DFT results

near-interface V_O–H defect in the m-HfO2(001)/a-SiO2 stack, interface 1, 0.2 Å deep in the monoclinic HfO2
functional: HSE06
remark: one site in one model; the defect moves or rebonds away from this site; the passivant doesn't stay bonded at the defect; includes a wider rearrangement of the stack; its depth differs with its charge; not checked against measurements
binding energy (positive if bound) relative to interstitial H 3.2 Å into the amorphous SiO2 (Fermi level at the VBM of monoclinic HfO2): -0.89 eV
binding energy (positive if bound) relative to interstitial H 3.2 Å into the amorphous SiO2 (Fermi level at mid-gap of monoclinic HfO2): -0.89 eV